Simulation summary

YAgO [P4/nmm] (lattice parameters set to LaAgO values) was studied in HSE06, where its frequency of the lowest Γ-point optical mode (negative values denote imaginary frequencies) equals 17.80 cm⁻¹.
MgLaCu2 [Fm-3m] ((111) plane strained biaxially by +3.6%) was studied in PET-OMAD-S (machine-learned potential), where its frequency of the lowest Γ-point optical mode (negative values denote imaginary frequencies) equals 46.56 cm⁻¹.
Within PET-OMat-S (machine-learned potential), Sc2NiZn3 [R-3m] is found to have a frequency of the lowest Γ-point optical mode (negative values denote imaginary frequencies) of 68.50 cm⁻¹.
Within EAM (force field), Al4PtNi [Cmmm] (remark: doubtful: it relaxed to a cell whose proportions differ from the given one's by over 8%) is found to have a frequency of the lowest Γ-point optical mode (negative values denote imaginary frequencies) of 129.3 cm⁻¹.